Computed values

## 4H-carborundum, point defect Nb_Si, 4H structure, k site of the Si sublattice, charge-neutral defect, 1 unpaired spin
HSE06 (partly with r2SCAN force constants) + T-matrix results
remark: not checked against measurements; leaves out scattering by the defect's spin or reorientation; rough, as its electronic state depends on the k-points; the force constants are rough
lowest resonant phonon-scattering frequency (sharp or broad, from the scattering phase shifts): 2.4 THz